First-principles data

Calculations on KLuTe2 (No. 166) with GGA-PBEsol yield a formation energy of -1.3 eV/atom.
Calculations on SrGaTlS4 (No. 125) with r²SCAN yield a formation energy of -1.0 eV/atom.
Calculations on B6As (No. 166) with r²SCAN yield a formation energy of -0.2 eV/atom.
With vdW-DF3-opt1, we obtain for Hf3Ga5 (No. 47) a formation energy of -0.5 eV/atom.
With GGA-PBEsol, we obtain for InAl2As2Bi (No. 6) a formation energy of -0.1 eV/atom.
With AM05, we obtain for Ga4P3Bi (No. 160) (remark: doubtful: it includes the strain energy of another functional's geometry) a formation energy of -0.2 eV/atom.
Calculations on MgBeCu2F8 (No. 2) with GGA-PBEsol yield a formation energy of -2.3 eV/atom.
Calculations on Ba2Rh2Zn (No. 166) with r²SCAN yield a formation energy of -0.3 eV/atom.
Calculations on Cr3MnAl2 (P4mm) with HSE yield a formation energy of 0.6 eV/atom.
With GGA-PBEsol, we obtain for Ca3CuAl3Sn2 (No. 189) a formation energy of -0.4 eV/atom.
Calculations on Al3N2As (No. 186) with PET-OMAD-S (machine-learned potential) yield a formation energy of -0.8 eV/atom.
Calculations on SnGeAs2 (No. 122) with optB86b-vdW yield a formation energy of 0.1 eV/atom.
Calculations on YNaSe2 (No. 164) with r²SCAN yield a formation energy of -2.0 eV/atom.
Calculations on Na2LiSb (No. 194) with DFT-LDA yield a formation energy of -0.5 eV/atom.
Calculations on Hf5Pd (No. 123) with optB88-vdW (remark: doubtful: it includes the strain energy of another functional's geometry) yield a formation energy of -0.2 eV/atom.
With PBEsol+SOC, we obtain for InAl2NAs2 (Immm) (remark: doubtful: it includes the strain energy of another functional's geometry) a formation energy of -0.2 eV/atom.
With DFT-LDA, we obtain for In5PAs2Sb2 (No. 12) (remark: doubtful: it includes the strain energy of another functional's geometry) a formation energy of 0.0 eV/atom.
Calculations on NiSb2 (Pnnm) with TM yield a formation energy of -0.3 eV/atom. When NiSb2 (Pnnm) is measured, the formation enthalpy is -74.1 kJ/mol (ε).
With HSE, we obtain for TaW2Nb (No. 12) a formation energy of 0.0 eV/atom.
With HSE06+D3(BJ), we obtain for TiV2S3Se3 (P3m1) (remark: doubtful: it includes the strain energy of another functional's geometry) a formation energy of -1.1 eV/atom.
With r2SCAN+rVV10, we obtain for rucklidgeite (PbBi2Te4) (R-3m) a formation energy of -0.3 eV/atom. Experiment gives PbBi2Te4 (R-3m) a formation enthalpy of -168.5 kJ/mol (298 K).
Calculations on W2GeSi3 (No. 5) with r2SCAN+rVV10 (remark: doubtful: it includes the strain energy of another functional's geometry) yield a formation energy of -0.1 eV/atom.
Calculations on Zr2PdZn (No. 123) with r²SCAN yield a formation energy of -0.5 eV/atom.
With GGA-PBEsol, we obtain for Y2NS (No. 194) a formation energy of -2.0 eV/atom.
Calculations on Sr2Ca4TeSe4S (No. 5) with rev-vdW-DF2 (remark: doubtful: it includes the strain energy of another functional's geometry) yield a formation energy of -2.1 eV/atom.
With r²SCAN, we obtain for InGa4N5 (No. 160) a formation energy of -0.5 eV/atom.
With PET-OMat-S (machine-learned potential), we obtain for CuZnBi (No. 216) a formation energy of 0.1 eV/atom.
With r2SCAN-L, we obtain for CrB-type NbB a formation energy of -0.8 eV/atom.
With r²SCAN, we obtain for Ag2CuIn (No. 44) a formation energy of 0.0 eV/atom.
Calculations on Ge5Sn (No. 4) with r²SCAN yield a formation energy of 0.2 eV/atom.
With r2SCAN+D3(BJ), we obtain for BaInAl2Ge (No. 44) (remark: doubtful: it includes the strain energy of another functional's geometry) a formation energy of -0.3 eV/atom.
Calculations on W2GeSi (Fm-3m) with RPA@r2SCAN yield a formation energy of 0.3 eV/atom.